Calculated properties

| formula | symmetry | theory | remark | result |
|---|---|---|---|---|
| Ti-Mo-Pd compound Ti2MoPd | P4/mmm | HSE06 | - | electronic DOS in a window of about ±0.2 eV centered on the Fermi energy 0.494 states/eV per atom; ⟨vF⟩ 4.616 10⁵ m/s |
| AlGa3N3P | Pm | WC | doubtful: it includes the strain energy of another functional's geometry | ΔHf -0.49 eV per atom |